Computed values

CoCr2Te4 [C2/m] | r2SCAN+rVV10 | density of states within about 0.2 eV of the Fermi level: 0.318 states/eV per atom | spin polarisation near the Fermi level: 23.44 % | largest spin moment on one atom: 3.336 μB
hafnium vanadium nitride Hf4VN4 [I4/m, #87], (110) surface, 4.9 Å slab | r2SCAN | surface energy: 2.89 J/m2
A15 Ta3Au, substitutional Ag on the Au site, 1-in-8 replacement | PBEsol | density of states within about 0.4 eV of the Fermi level: 1.107 states/eV per atom
scandium iron ruthenium silicide Sc3Fe2RuSi3 [Amm2, #38] | OFR2 (remark: doubtful: it includes the strain energy of another functional's geometry) | energy of formation: -0.70 eV/atom
titanium zirconium molybdenum carbide Ti2ZrMoC4 [R3m, #160] | PBEsol | density of states within about 0.4 eV of the Fermi level: 0.293 states/eV per atom
calcium lanthanum nickel germanide CaLaNi4Ge2 [P-6m2, #187] | r2SCAN+rVV10 (remark: doubtful: it includes the strain energy of another functional's geometry) | energy of formation: -0.50 eV/atom
NbFe4Pd intermetallic [F-43m, #216], neutral Nb on the Pd site, 24 atoms/cell | r2SCAN | density of states within about 0.4 eV of the Fermi level: 0.819 states/eV per atom | spin polarisation near the Fermi level: -26.58 % | net spin moment of the cell: 33.21 μB | largest spin moment on one atom: 2.510 μB
Mg10Zn3Ga3 intermetallic [P-62m, #189], neutral Zn vacancy defect, 32-atom cell, chemical potentials of the pure elements | PBEsol | defect formation energy: 0.50 eV